First-principles data

* MgPSe3, Si_P in a sheet, x_Si = 7.14%: HSE03 (remark: doubtful) vacuum work function 6.57 eV
* Ta-Mo compound Ta2Mo [C2/m, no. 12], (100) facet, film 4.0 angstroms in thickness: r2SCAN meta-GGA vacuum work function 4.12 eV
* Mo-Rh-Al compound MoRh2Al [P4/mmm, no. 123], (110) facet, film 4.0 angstroms in thickness: r2SCAN meta-GGA vacuum work function 4.70 eV
* Au4InSn2 [Pbam], (010) surface, 10.4 Å film: DFT (PBEsol) vacuum work function 4.52 eV
* Bi4Sb2SeTe8, Si_Sb in a sheet, 1 of 4 replaced: HSE06 hybrid DFT vacuum work function 5.01 eV
* Mg-Sc-Ni compound MgScNi [Cmcm, no. 63], (001) facet, film 7.5 angstroms in thickness: DFT (PBEsol) vacuum work function 3.68 eV
* Co-Ni compound Co4Ni3 [Immm, no. 71], (100) facet, film 3.6 angstroms in thickness: r2SCAN+rVV10 vacuum work function 4.29 eV
* Sr-Ca compound Sr3Ca4 [I4/mmm, no. 139], (101) facet, film 9.0 angstroms in thickness: WC vacuum work function 1.34 eV
* Mo-Ni compound MoNi2, film with its surfaces parallel to the (001) planes, approximately 8 Å in thickness, {0001}-oriented in the parent hexagonal frame, copper in place of the outermost nickel: GAM vacuum work function 4.59 eV
* Au-Sn compound Au2Sn [I4/mmm, no. 139], (101) facet, film 13.6 angstroms in thickness: r2SCAN meta-GGA vacuum work function 4.39 eV
* La3IrAu [Cmcm], (110) surface, 11.9 Å film: vdW-DF-cx vacuum work function 2.13 eV
* Sr-Ca-Mg compound Sr2Ca2Mg [I4/mmm, no. 139], (110) facet, film 14.7 angstroms in thickness: HSE06 hybrid DFT vacuum work function 2.76 eV
* CrPd2O6 [C2/m], sheet, 1 layer: rVV10 vacuum work function 7.35 eV
* Mg-Zr-Ni compound MgZrNi2 [Amm2, no. 38], (010) facet, film 8.4 angstroms in thickness: r2SCAN meta-GGA vacuum work function 3.71 eV
* Ti-Cu-Ga compound TiCu2Ga [Fm-3m, no. 225], (110) facet, film 8.4 angstroms in thickness: DFT (PBEsol) vacuum work function 4.69 eV
* scandium nickel silicide Sc2Ni6Si [P-3m1, no. 164], (0001) facet, film 5.3 angstroms in thickness: SG4 vacuum work function 4.59 eV